| Formula | Space group | System | Method | Remark | Result |
|---|---|---|---|---|---|
| Au₄In₅Sn₃ | Fmm2, No. 42 | v_{Au} (q = 0) center, 24-site supercell | HSE06 | doubtful | electronic density of states near the Fermi level (within about 0.4 eV) 0.301 states/eV per atom |
| RuRh₂Al₃ | P4/mmm, No. 123 | Pb_{Al} center (8-fold site), 1/12 substitution | PBEsol | - | electronic density of states near the Fermi level (within about 0.4 eV) 0.297 states/eV per atom |
| Hf₉Zr₃N₅F | P1, No. 1 | well-separated dopants | optB88-vdW | - | electronic density of states near the Fermi level (within about 0.4 eV) 0.608 states/eV per atom |
| CaBe2Ge2-type CeNi₂As₂ | - | - | r²SCAN | - | electronic density of states near the Fermi level (within about 0.4 eV) 1.868 states/eV per atom |
| C15 LaRh2 | Fd-3m | Co substituting for Rh, 1 in 16 | PBEsol | - | electronic density of states near the Fermi level (within about 0.4 eV) 0.806 states/eV per atom |
| Au₄CuInSn₆ | R3, No. 146 | - | PBEsol+D3(BJ) | - | electronic density of states near the Fermi level (within about 0.4 eV) 0.393 states/eV per atom |
| delafossite PtCoO₂ | - | - | BEEF-vdW | - | electronic density of states near the Fermi level (within about 0.4 eV) 0.263 states/eV per atom |
| YRh₄B₄ | P4₂/nmc, No. 137 | C_{B} center, 1/16 substitution | r²SCAN | - | electronic density of states near the Fermi level (within about 0.4 eV) 0.376 states/eV per atom |
| CaY2In9 | P4/mmm | Ag substituting for In (site 1 of 4), 1 in 18 | HSE06 | - | electronic density of states near the Fermi level (within about 0.4 eV) 0.364 states/eV per atom |
| YSc₄Hf | Amm2, No. 38 | Ta_{Y} center, 1/6 substitution | HSE06 | - | electronic density of states near the Fermi level (within about 0.4 eV) 1.078 states/eV per atom |
| NbB₃ | C2/c, No. 15 | W_{Nb} center, x_W = 8.33% | HSE06 | - | electronic density of states near the Fermi level (within about 0.4 eV) 0.200 states/eV per atom |
| Hf3MnPd2 | P4mm | - | HSE06 | - | electronic density of states near the Fermi level (within about 0.4 eV) 0.503 states/eV per atom; spin polarization around the Fermi energy -9.47 %; maximum local spin moment 4.141 Bohr magnetons |